Simulation summary

formula, symmetry, case, theory, remark, result, experiment
UNi2In, Fm-3m, "(110) surface, 4.5 Å film", r2SCAN meta-GGA, -, N(E) within ~0.2 eV of E_F 1.038 states/eV per atom; spin polarisation of the electronic states near the Fermi level 72.94 %; largest local magnetic moment (spin contribution) 2.409 μB, -
ZrTi2CrN4, P4/mmm, "substitutional Sn impurity at the Zr site (SnZr), 1 in 4", HSE06 hybrid DFT, doubtful, total spin moment m_s of the cell 8.39 μB, -
RhBi4, P4/nbm, "(110) surface, 19.9 Å film", HSE12s, -, calculated band gap 0.00 eV, "bulk RhBi4 (hexagonal): band gap 0 eV (a metal, no gap)"
ZnSc3Ca3S8, R-3m, -, HSE12, -, N(E) within ~0.4 eV of E_F 0.189 states/eV per atom, -
Mo5Ta2(10-11), R-3m, 7.6 Å film, r2SCAN+SOC, -, WF 3.98 eV, -
Nb4Sr3Ba2O15, P3m1, -, GGA-PBEsol, -, formation enthalpy -3.06 eV atom⁻¹, -
BiLa4As2Se, P2/m, "substitutional Mn impurity at the Bi site (MnBi), 1 in 4", GGA-PBEsol, -, N(E) within ~0.4 eV of E_F 0.463 states/eV per atom; spin polarisation of the electronic states near the Fermi level -14.14 %; total spin moment m_s of the cell 3.961 μB; largest local magnetic moment (spin contribution) 3.848 μB, -
In2La6Sb, -, "(10-10)-oriented film, about 8 Å thick (on the ordered crystal's own axes), with Ga for the outermost In", HSE06 hybrid DFT, doubtful, N(E) within ~0.2 eV of E_F 1.175 states/eV per atom, -